First-principles data

α-Ga4GeO8, electron transport by HSE06 with spin–orbit coupling → absolute Seebeck coefficient S(T = 300 K) at doping level N = 1e+18 cm⁻³ -336 uV/K, absolute Seebeck coefficient S(T = 300 K) at doping level N = 1e+19 cm⁻³ -153 uV/K, absolute Seebeck coefficient S(T = 300 K) at doping level N = 1e+20 cm⁻³ -42 uV/K
Cu2GaAlSe4 (I-4), evaluated at temperature T = 600 K by r2SCAN → lattice thermal conductivity 3.0 W m⁻¹ K⁻¹, lattice contribution to thermal conductivity in the isotopically pure limit 3.0 W m⁻¹ K⁻¹, κL at 100 nm grain size 1.6 W m⁻¹ K⁻¹, lattice heat diffusivity 1.6 mm²/s, volumetric heat capacity at constant volume 1.87 MJ/(m³ K), heat-capacity-weighted anharmonic linewidth-to-frequency ratio in percent 4.5